Simulation summary

With PET-OMat-S (machine-learned potential), we obtain for Ni2ZrSr [P4/mmm, No. 123] a single-crystal elastic constant C44 of 19.04 GPa, a Poisson's ratio from the Hill-averaged bulk and shear moduli of 0.305, a longitudinal wave speed c_L in a polycrystal of 4.203 km s⁻¹, a polycrystalline shear wave velocity of 2.226 km s⁻¹ and a θ_D from the mean sound velocity of 273.2 K.
With PBEsol, we obtain for SnBaNaK [F-43m, No. 216] a single-crystal elastic constant C44 of 12.20 GPa, a Poisson's ratio from the Hill-averaged bulk and shear moduli of 0.268, a longitudinal wave speed c_L in a polycrystal of 2.951 km s⁻¹, a polycrystalline shear wave velocity of 1.661 km s⁻¹ and a θ_D from the mean sound velocity of 169.2 K.
Calculations on Cd2AgZr [P4/mmm, No. 123] with MACE-MPA-0 (machine-learned potential) yield a single-crystal elastic constant C44 of 52.31 GPa and a Poisson's ratio from the Hill-averaged bulk and shear moduli of 0.290.
Calculations on KRb2TeH [P4/mmm, No. 123] with PET-OMat-S (machine-learned potential) yield a single-crystal elastic constant C44 of 8.41 GPa, a Poisson's ratio from the Hill-averaged bulk and shear moduli of 0.227, a longitudinal wave speed c_L in a polycrystal of 2.837 km s⁻¹, a polycrystalline shear wave velocity of 1.687 km s⁻¹ and a θ_D from the mean sound velocity of 170.3 K.
With PBEsol, we obtain for AgCu2SbS4 [I-42m] a single-crystal elastic constant C44 of 29.11 GPa, a Poisson's ratio from the Hill-averaged bulk and shear moduli of 0.365, a longitudinal wave speed c_L in a polycrystal of 4.590 km s⁻¹, a polycrystalline shear wave velocity of 2.115 km s⁻¹ and a θ_D from the mean sound velocity of 260.3 K.
Calculations on In3Ga3AlSb7 [R3m] with PET-MAD-S 1.6 (machine-learned potential) yield a single-crystal elastic constant C44 of 21.25 GPa, a Poisson's ratio from the Hill-averaged bulk and shear moduli of 0.276, an estimated Vickers hardness (empirical correlation) of 3.583 GPa, a longitudinal wave speed c_L in a polycrystal of 3.773 km s⁻¹, a polycrystalline shear wave velocity of 2.100 km s⁻¹ and a θ_D from the mean sound velocity of 220.2 K.
Calculations on VHf3CN2 [I4mm, No. 107] with MACE-MPA-0 (machine-learned potential) yield a single-crystal elastic constant C44 of 115.6 GPa, a Poisson's ratio from the Hill-averaged bulk and shear moduli of 0.261, a longitudinal wave speed c_L in a polycrystal of 5.710 km s⁻¹, a polycrystalline shear wave velocity of 3.245 km s⁻¹ and a θ_D from the mean sound velocity of 461.3 K.
Calculations on Sn2PbSi [I-42d] with PET-OMat-S (machine-learned potential) yield a single-crystal elastic constant C44 of 27.96 GPa, a Γ-point frequency of the computational cell's topmost phonon branch of 304.6 1/cm, a Poisson's ratio from the Hill-averaged bulk and shear moduli of 0.260, a longitudinal wave speed c_L in a polycrystal of 3.371 km s⁻¹, a polycrystalline shear wave velocity of 1.920 km s⁻¹ and a θ_D from the mean sound velocity of 197.2 K.
With PBEsol, we obtain for IrEuGe2 [R-3m, No. 166] (remark: doubtful: differences from other cells or methods may come from unequal k-meshes, smearings or other settings) a single-crystal elastic constant C44 of 58.44 GPa.
Calculations on Y2Se3 [R-3c] with MACE-MPA-0+D3(BJ) (machine-learned potential) yield a single-crystal elastic constant C44 of 25.89 GPa, a Poisson's ratio from the Hill-averaged bulk and shear moduli of 0.347, a longitudinal wave speed c_L in a polycrystal of 4.207 km s⁻¹, a polycrystalline shear wave velocity of 2.035 km s⁻¹ and a θ_D from the mean sound velocity of 223.7 K.
Calculations on GaZn2Ti3 [P4/mmm, No. 123] with PET-OMat-S (machine-learned potential) yield a single-crystal elastic constant C44 of 94.31 GPa and a Poisson's ratio from the Hill-averaged bulk and shear moduli of 0.316.
With PET-OMat-S (machine-learned potential), we obtain for NbZr2HfN4 [I4/mmm, No. 139] a single-crystal elastic constant C44 of 82.10 GPa, a Poisson's ratio from the Hill-averaged bulk and shear moduli of 0.297, a longitudinal wave speed c_L in a polycrystal of 6.765 km s⁻¹, a polycrystalline shear wave velocity of 3.634 km s⁻¹ and a θ_D from the mean sound velocity of 531.8 K.